Neutral antisite titanium on the molybdenum sublattice (Ti_Mo) (site 1 of 4) in orthorhombic Mo6 Nb1 Ti1 [#38] (supercell size: 32 atoms, reference: pure elements) was studied in DFT-r2SCAN, where its defect formation energy equals 0.0 eV.
Within DFT-r2SCAN, scandium replacing tantalum (Sc_Ta) in tetragonal Nb2 Ta1 W5 [#139] (substituted fraction x = 1/4) is found to have a density of states within about 0.4 eV of the Fermi level of 0.610 states/eV per atom.
A (10-11) film of Cr2Pd2C (about 7 Å thick (on the ordered crystal's own axes)) was studied in DFT-PBEsol (remark: doubtful), where its computed band gap equals 0.0 eV.
Within DFT-r2SCAN, a neutral Y vacancy (next to 3 Mg, 12 Ni and 1 Y) in MgY3Ni8 [Cm] (36-atom cell) is found to have a mean outward shift of the defect site's first shell of neighbours of -0.119 Å and a largest shift of a host atom of 0.712 Å.
triclinic Rb1 S2 Te1 [#1] was studied in DFT-r2SCAN, where its mean electron mass equals 0.79 m_e.
Within evGW0@r²SCAN, SrCaSi [F-43m] is found to have a computed smallest direct gap of 1.161 eV.
the tetragonal Cu2 La4 O1(100) surface [#139] (4.9 Å slab) was studied in BLYP (remark: doubtful: it includes the strain energy of another functional's geometry), where its surface energy equals 0.7 J/m2.
Within BLYP, a neutral Cu vacancy in Mn2CuGe [P4/mmm] (32-atom cell) is found to have a density of states within about 0.4 eV of the Fermi level of 0.709 states/eV per atom, a spin polarisation near the Fermi level of -28.16 %, a net spin moment of the cell of 43.19 μB and a largest spin moment on one atom of 2.768 μB.
Neutral antisite hafnium on the gold sublattice (Hf_Au) in tetragonal Au1 Hf1 Pd2 [#123] (supercell size: 32 atoms, reference: pure elements) was studied in r²SCAN+SOC (remark: doubtful: it includes the strain energy of another functional's geometry), where its defect formation energy equals 0.6 eV.
The (100) surface of KCaAs [P4/nmm] (5.1 Å film) was studied in DFT-HSE06, where its surface energy equals 0.4 J/m2.
A 2D form of monoclinic Br1 Rh1 Te1 [#12] (thickness 1 layer) was studied in TASK, where its ionization energy equals 5.4 eV.
Co substituting for Pd (next to 2 Al, 7 Pd and 4 Sc) in Sc2Pd5Al [Pbam] (1 in 20) was studied in DFT-r2SCAN, where its density of states within about 0.4 eV of the Fermi level equals 0.481 states/eV per atom.